{"formula": "α-quartz SiO2(0001) with a geminal silanol coverage of 9.7 nm⁻² after HCl addition at 2.8 nm⁻²", "case": "one impact of a neutral 25 eV Ar atom, incident along the normal, on a line that passes 1.88 Å from Cl 2.1 Å above the top and 0.48 Å from H 0.6 Å above the top, slab at 0 K, at the moment of the greatest force on the projectile", "xc": "r²SCAN", "remark": "not checked against measurements; one trajectory, not a mean", "potential energy V (zero for the slab at rest with the projectile far away) [eV]": 7.74}
{"formula": "bare (-111)-oriented monoclinic HfO2 surface", "case": "one impact of a neutral 25 eV C atom, incidence along the surface normal, lateral distance 0.80 Å to the O atom 1.2 Å below the top and 1.59 Å to the Hf atom 1.2 Å below the top, slab temperature 0 K, at peak projectile force", "xc": "PBEsol on r2SCAN geometries", "remark": "not checked against measurements; one trajectory, not a mean", "potential energy V (zero for the slab at rest with the projectile far away) [eV]": 8.12}
{"formula": "reconstructed clean β-Si3N4(0001)", "case": "one impact of a neutral 5 eV O atom, incident along the normal, aimed at a point 0.1 Å from the highest Si atom, on a line that passes 0.10 Å from Si 0.6 Å below the top and 1.66 Å from N at the top, slab at 0 K, at the moment of the greatest force on the projectile", "xc": "RPBE on r2SCAN geometries", "remark": "not checked against measurements; one trajectory, not a mean", "potential energy V (zero for the slab at rest with the projectile far away) [eV]": 3.75}